First-principles data

* monoclinic calcium molybdenum oxide CaMo2O5 (P21/m), +3% equibiaxial strain in (100): PET-MAD-S 1.6 (machine-learned potential) (remark: without LO-TO splitting) ω_max(Γ) 804 cm⁻¹